Simulation summary

Task: estimate the r2SCAN+rVV10 result for the etch step H2O2(g) → H2O (near the surface, with no covalent bond to it) + O (on the site's neighbour Si and a further Si), with the surface's Si-Si parted (the first reaction of H2O2 near the Si-Si back bond of (*Si)2(*SiH)SiH; biaxially strained by +2%) on (2×1)-reconstructed Si(100) surface with each dimer atom capped by a single H (in-plane cell area of 1.23 nm²) (remark: not checked against measurements).
Answer: adsorption energy before reaction (negative if bound) -0.31 eV and reaction energy (from the separated reactants to the product) -5.14 eV

Q: What does HSE06-D3(BJ)//r2SCAN+rVV10 with a ωB97M-V cluster correction give for the etch step (*Ge)2(*GeF)GeF + HF(g) → (*Ge)2GeF2 + *GeHF (HF breaking the Ge-Ge dimer bond) on (2×1)-reconstructed Ge(100) surface with each dimer atom capped by a single F (in-plane cell area of 1.28 nm²) (remark: not checked against measurements)?
A: The adsorption energy before reaction (negative if bound) is -0.49 eV.

Q: What does r2SCAN+rVV10 give for the reaction Zn(C2H5)2(g) → ZnC2H5* + C2H5* (dissociative adsorption; ZnC2H5 goes to the P atom and C2H5 to the Ga atom) at two bonded surface atoms (bare Ga and bare P) on clean GaP(110) (1.25 nm² cell) (remark: not checked against measurements)?
A: The adsorption energy before reaction (negative if bound) is -1.13 eV and the reaction energy (from the separated reactants to the product) is -1.79 eV.

Task: estimate the RPBE//r2SCAN+rVV10 result for the etch step *Ga + *AsH2 + HCl(g) → *Ga-Cl + AsH3(g) (HCl turning AsH2 into AsH3; once the site has reacted with 2 HCl) on adsorbate-free GaAs(110) (in-plane cell area of 1.35 nm²) (remark: not checked against measurements).
Answer: adsorption energy before reaction (negative if bound) -0.03 eV, reaction energy (from the separated reactants to the separated products) 0.01 eV, reaction energy (from the separated reactants to the separated products, at the best site found) -0.79 eV and reaction energy (from the separated reactants to the adsorbed products, before desorption) 0.26 eV

Q: What does RPBE//r2SCAN+rVV10 give for the reaction GaCl3(g) → GaCl2* + Cl* (dissociative adsorption; GaCl2 goes to the As atom and Cl to the In atom) at two bonded surface atoms (bare In and bare As) on adsorbate-free InAs(110) (surface supercell of 1.57 nm²) (remark: not checked against measurements)?
A: The adsorption energy before reaction (negative if bound) is -1.10 eV and the reaction energy (from the separated reactants to the product) is -0.55 eV.

Q: What does r2SCAN+rVV10 give for the reaction H2O(g) → OH* + H* (dissociative adsorption; OH goes to the In atom and H to the Sb atom) at two bonded surface atoms (bare In and bare Sb) on clean InSb(110) (1.80 nm² cell) (remark: not checked against measurements)?
A: The adsorption energy before reaction (negative if bound) is -0.76 eV and the reaction energy (from the separated reactants to the product) is 0.38 eV.

Task: estimate the r2SCAN+rVV10 result for the reaction AlCl3(g) → AlCl2* + Cl* (dissociative adsorption; AlCl2 goes to the N atom and Cl to the In atom) at two bonded surface atoms (bare In and bare N) on clean InN(10-10) (1.61 nm² cell) (remark: not checked against measurements).
Answer: adsorption energy before reaction (negative if bound) -3.82 eV and reaction energy (from the separated reactants to the product) -4.19 eV

Task: estimate the rev-vdW-DF2//r2SCAN+rVV10 result for the reaction H2S → SH* + H* (dissociative adsorption) on bare WO3(001) in the monoclinic phase (surface supercell of 1.08 nm²) (remark: not checked against measurements).
Answer: adsorption energy before reaction (negative if bound) -0.78 eV and reaction energy (from the separated reactants to the product) 0.21 eV

Q: What does HSE06-D3(BJ)//r2SCAN+rVV10 with a CCSD(T) cluster correction give for the reaction O-AlMe(OiPr)* + H2O → O-AlMe(OH)* + iPrOH (co-reactant's ligand exchange; following O-H* + AlMe2(OiPr) → O-AlMe(OiPr)* + CH4; the grafted Al is bonded to one O and one OH of the surface) on hydroxylated α-cristobalite SiO2(101) (single silanols, 4.9 OH/nm²) (simulation cell of area 1.63 nm²) (remark: not checked against measurements; includes a rearrangement of the surface)?
A: The adsorption energy before reaction (negative if bound) is -0.95 eV.

Task: estimate the RPBE//r2SCAN+rVV10 result for the etch step (*N)3SiF + HF(g) → (*N)2SiF2 + *NH (HF breaking the Si-N back bond, with a neighbouring group of the surface as the proton's relay) on amorphous Si3N4 slab bearing 4.3 NH2 and 4.3 NH per square nanometer of surface (at the silicon atom that originally has one 1.60 Å Si-F bond and 1.73, 1.76 and 1.78 Å Si-N bonds, losing the 1.78 Å bond, 1.16 nm² per cell) (remark: not checked against measurements; one patch of a glass that a learned potential made; one site of one small amorphous model; the surface is metastable, as it has a lower form).
Answer: adsorption energy before reaction (negative if bound) -0.48 eV

Task: estimate the r2SCAN+rVV10 result for the reaction H2S → SH* + H* (dissociative adsorption) on clean rutile TiO2(110) (surface supercell of 1.15 nm²) (remark: not checked against measurements; sensitive to the slab's thickness).
Answer: adsorption energy before reaction (negative if bound) -0.82 eV and reaction energy (from the separated reactants to the product) -1.01 eV

Q: What does HSE06-D3(BJ)//r2SCAN+rVV10 give for the ligand transfer F* + SiI4 → I* + SiFI3, which hands I to a top La atom (originally bonded to 9 F) on LaF3(0001) slab (cell area 1.33 nm²) (remark: not checked against measurements)?
A: The adsorption energy before reaction (negative if bound) is -1.09 eV.

Task: estimate the RPBE//r2SCAN+rVV10 result for the reaction O-Mg(C5H5)* + H2O → O-Mg(OH)* + CpH (co-reactant's ligand exchange; following O-H* + MgCp2 → O-Mg(C5H5)* + CpH; the grafted Mg is bonded to two O and one OH of the surface) on hydroxylated monoclinic HfO2(-111), with 2.3 terminal OH and 2.3 bridging OH per nm² (1.31 nm² cell) (remark: not checked against measurements).
Answer: adsorption energy before reaction (negative if bound) -0.72 eV, reaction energy (from the separated reactants to the separated products) -0.43 eV, reaction energy (from the separated reactants to the separated products, at the best site found) -0.69 eV, reaction energy (from the separated reactants to the adsorbed products, before desorption) -0.52 eV and desorption energy of the gaseous product 0.09 eV

Q: What does rev-vdW-DF2//r2SCAN+rVV10 give for the reaction AsH3(g) → AsH2* + H* (dissociative adsorption; AsH2 goes to the Al rest atom and H to the Al adatom) at an adatom and the nearest rest atom (bare Al and bare Al) on clean 2×2-reconstructed AlN(0001) with aluminum adatoms (simulation cell of area 1.00 nm²) (remark: not checked against measurements)?
A: The adsorption energy before reaction (negative if bound) is -1.02 eV and the reaction energy (from the separated reactants to the product, at the best site found) is -1.80 eV.

Q: What does ωB97M-V//r2SCAN+rVV10 give for the ligand transfer F* + AlCl3 → Cl* + AlFCl2, which hands Cl to a top Ga atom (originally bonded to 5 F) on GaF3(01-12) at its fivefold site (2.01 nm² cell) (remark: not checked against measurements)?
A: The adsorption energy before reaction (negative if bound) is -2.49 eV.

Task: estimate the HSE06-D3(BJ)//r2SCAN+rVV10 result for the reaction N2(g) → N2* (addition to dangling bonds; one N atom bonds to each site) at two top atoms that face each other across a trough (bare Si and bare C) on 4H-SiC(11-20), otherwise H-terminated (surface supercell of 1.07 nm²) (remark: not checked against measurements; one of the step's bonds has already formed).
Answer: adsorption energy before reaction (negative if bound) -0.51 eV

Q: What does RPBE//r2SCAN+rVV10 give for the reaction SiMe3(NHSiMe3) → SiMe3* + NHSiMe3* (dissociative adsorption) on clean (100) surface of TiN (surface supercell of 1.16 nm²) (remark: not checked against measurements; its electronic state is in doubt)?
A: The adsorption energy before reaction (negative if bound) is 0.81 eV, the reaction energy (from the separated reactants to the product) is 1.97 eV and the reaction energy (from the separated reactants to the product, at the best site found) is 1.31 eV.

Task: estimate the RPBE//r2SCAN+rVV10 result for the reaction N2H4 → NHNH2* + H* (dissociative adsorption) on bare InP(110) (1.47 nm² cell) (remark: not checked against measurements).
Answer: adsorption energy before reaction (negative if bound) -0.70 eV, reaction energy (from the separated reactants to the product) 0.10 eV and reaction energy (from the separated reactants to the product, at the best site found) 0.02 eV

Q: What does RPBE//r2SCAN+rVV10 give for the reaction SiCl4 → SiCl3* + Cl* (dissociative adsorption) on pristine Cu(111) surface (surface supercell of 0.88 nm²) (remark: not checked against measurements)?
A: The adsorption energy before reaction (negative if bound) is 0.35 eV and the reaction energy (from the separated reactants to the product) is 0.32 eV.

Q: What does HSE06-D3(BJ)//r2SCAN+rVV10 give for the etch step *La + *OH + HF(g) → *La-F + H2O(g) (HF turning OH into H2O) on hydroxylated hexagonal La2O3(0001), with 10.0 OH per nm² (in-plane cell area of 1.20 nm²) (remark: not checked against measurements; the surface has many forms, and lower ones may exist; the surface is metastable, as it has a lower form)?
A: The adsorption energy before reaction (negative if bound) is -1.06 eV, the reaction energy (from the separated reactants to the separated products) is -0.69 eV, the reaction energy (from the separated reactants to the separated products, at the best site found) is -0.87 eV and the reaction energy (from the separated reactants to the adsorbed products, before desorption) is -1.31 eV.

Task: estimate the HSE06-D3(BJ)//r2SCAN+rVV10 result for the etch step (*GeF)(*Si)2SiF + HF(g) → (*Si)2SiF2 + *GeHF (HF breaking the Si-Ge dimer bond) on F-covered Si0.5Ge0.5(100) surface (2×1, 1 F on each dimer atom) (Si site with initial bond lengths Si–F 1.60 Å, Si–Si 2.35 and 2.36 Å, Si–Ge 2.47 Å, cleavage of the 2.47 Å bond, 1.22 nm² surface cell) (remark: not checked against measurements; one random arrangement of the alloy).
Answer: adsorption energy before reaction (negative if bound) -0.48 eV

Task: estimate the HSE06-D3(BJ)//r2SCAN+rVV10 result for the ligand transfer F* + In(CH3)3 → CH3* + InF(CH3)2, which hands CH3 to a top Zr atom (originally bonded to 5 F and 3 O) on fluorinated monoclinic ZrO2(-111) surface at a F coverage of 18.0 nm⁻² (cell area 1.33 nm²) (remark: not checked against measurements; the starting site has a lower form; the surface is metastable, as it has a lower form).
Answer: adsorption energy before reaction (negative if bound) -0.69 eV, reaction energy (from the separated reactants to the separated products) 0.96 eV, reaction energy (from the separated reactants to the adsorbed products, before desorption) -0.40 eV and desorption energy of the gaseous product 1.36 eV

Q: What does ωB97M-V//r2SCAN+rVV10 with a CCSD(T) cluster correction give for the reaction H(g) + NH2* → NH* + H2(g) (abstraction by a radical) at a surface C atom on diamond(001)-2×1 with H on all other surface sites (next to an H-covered C atom, in-plane cell area 1.01 nm²) (remark: not checked against measurements)?
A: The adsorption energy before reaction (negative if bound) is 0.01 eV, the reaction energy (from the separated reactants to the separated products) is -0.16 eV, the reaction energy (from the separated reactants to the adsorbed products, before desorption) is -0.23 eV and the desorption energy of the gaseous product is 0.07 eV.